Computed values

Hf2TiZn [P4/mmm] by r2SCAN -> nearest-neighbour bond length d(Hf–Zn) 2.88 Å, nearest-neighbour bond length d(Hf–Ti) 2.95 Å
K3CeAc2S6 [C2/m] by r2SCAN+rVV10 -> magnetic moment at the Ce site 1.00 Bohr magnetons
Zr2Ta3W [R-3m] by r2SCAN -> ωp 3.81 eV, root-mean-square Fermi velocity 2.72 ×10⁵ m/s, product of electrical resistivity ρ and carrier mean free path λ 10.0 ×10⁻¹⁶ Ω m², min. plasma freq. 3.79 eV, ωp,max 3.86 eV, ρλ product along the best axis 9.30 ×10⁻¹⁶ Ω m²
AgAuIn [P4/nmm] by r2SCAN -> imaginary dielectric function ε2 (interband only) at 3 eV 9.2, imaginary dielectric function ε2 (interband only) at 5 eV 3.5
Mg2In9Ga [P4/mmm] by r2SCAN -> volume-normalised absorption cross-section of a small spherical particle in water over 400–700 nm 3.3 μm²/μm³, volume-normalised absorption cross-section of a small spherical particle in water over 700–1350 nm 0.79 μm²/μm³
AgW(PO4)2 [C2/m] by r2SCAN+U -> ratio of bulk to shear moduli (K/G) 1.56, longitudinal wave velocity 4.01 km s⁻¹, shear sound velocity 2.35 km s⁻¹, mean acoustic wave velocity 2.61 km s⁻¹, TD 320 K, minimum phonon thermal conductivity 0.82 W m-1 K-1
La3Mo2N6 [I4/mmm] by r2SCAN -> imaginary dielectric function ε2 (interband only) at 0.5 eV 48, imaginary dielectric function ε2 (interband only) at 0.75 eV 23, imaginary dielectric function ε2 (interband only) at 1 eV 8.5, imaginary dielectric function ε2 (interband only) at 1.25 eV 4.2, imaginary dielectric function ε2 (interband only) at 1.5 eV 4.2, imaginary dielectric function ε2 (interband only) at 2 eV 3.0
HfPd5Ag2 [I4/mmm] by r2SCAN -> elastic constant C11 219 GPa, elastic constant C12 121 GPa, elastic constant C13 137 GPa, elastic constant C33 197 GPa, elastic constant C44 78.9 GPa, elastic constant C66 73.3 GPa
Cs6VAs4 [P63mc] by r2SCAN+rVV10 -> average Bader volume of Cs 40.7 Å3, average Bader volume of V 12.3 Å3, average Bader volume of As 44.0 Å3
RaPb2Br6 [P-31m] by r2SCAN+rVV10 -> per-atom electron population of the occupied Pb(6s) states 2.0, occupied Pb 6s band centre relative to the VBM -6.18 eV, per-atom electron population of the occupied Pb(6p) states 1.3, per-atom electron population of the occupied Br(4p) states 5.5, occupied Br 4p band centre relative to the VBM -1.47 eV
ScZrAuIn [P4mm] by r2SCAN -> atomic volume 20.8 Å³/atom
La4Sb2AsP [P2/m] by r2SCAN+rVV10 -> average net Bader charge per La atom 1.64 e, average net Bader charge per Sb atom -1.56 e, average net Bader charge per As atom -1.69 e, average net Bader charge per P atom -1.75 e